DFT results

With HSE06+D3(BJ), we obtain for a freestanding sheet of BiZnMg in C2/m (1-layer) (remark: doubtful) a workfunction of 4.2 eV. With DFT-PBEsol, we obtain for MgLiKO2 in C2/m an effective mass of electrons of 0.43 m_e. Calculations on Ba8Ca in I4/mmm with DFT-PBEsol yield a calculated band-gap energy of 0.0 eV. With DFT-r2SCAN, we obtain for BaCaZnBi2 in Cmc21 an a of 4.768 Å, a length of lattice vector b of 18.63 Å and a c-axis lattice parameter of 7.515 Å. With WC, we obtain for an I-on-Cl substitution (I_{Cl}) in CdCsCl2Br in P4/mmm (1 in every 12 substituted) a calculated largest eigenvalue gap in the neighborhood of the Fermi level of 0.919 eV and a calculated ε(lowest unoccupied) − ε(highest occupied) of 0.919 eV. Calculations on C substituting for N (site 1 of 2) in Ti4GeN3 in P63/mmc (5.56% C) with DFT-r2SCAN yield an a of 3.009 Å, a c-axis lattice parameter of 22.70 Å, a doped-site bond distance d_avg, averaged over the 6 nearest neighbours of 2.121 Å and a relative variation of the volume per atom of 0.250 %. With MS0, we obtain for Cd substituting for Lu in Lu2Si2O7 in C2/m (1 in 6) (remark: doubtful: it includes the strain energy of another functional's geometry) a substitution energy of 8.6 eV. Calculations on FeRh2S4 in Fd-3m with DFT-r2SCAN yield a density of states within about 0.4 eV of the Fermi energy of 0.605 states/eV per atom. With DFT-PBEsol, we obtain for the CdC4N2H4Cl2 (1 0 0) surface in C2/m (thickness t = 11.5 Å) a calculated direct gap Eg,dir of 2.517 eV. Calculations on the Rh2W (0 1 0) surface in Pnma (thickness t = 6.5 Å) with PET-OMAD-S (machine-learned potential) yield a γ_surf of 2.7 J/m^2. With DFT-r2SCAN, we obtain for a neutral Ga interstitial in NbGaF6 in P312 (24-atom cell) a net spin magnetic moment per cell of 1 μB and a maximum local spin moment of 0.331 μB. Calculations on Zn2HgCdS4 in I-4 with vdW-DF-cx yield a formation energy of -0.7 eV/atom.